{"compound": "amorphous phase of Mo₄₈Si₁₂O₄₀", "system": "prepared by the melt-quenching technique", "method": "DFT (PBEsol)", "remark": "its elements have begun to separate, so it may depend on the cell's size; a learned potential made the glass", "minimum Si–Si nearest-neighbour separation [angstrom]": 2.38, "shortest Si–O nearest-neighbor distance [angstrom]": 1.58, "shortest Si–Mo nearest-neighbor distance [angstrom]": 2.37, "minimum O–O nearest-neighbour separation [angstrom]": 2.29, "shortest O–Mo nearest-neighbor distance [angstrom]": 1.89, "minimum Mo–Mo nearest-neighbour separation [angstrom]": 2.27}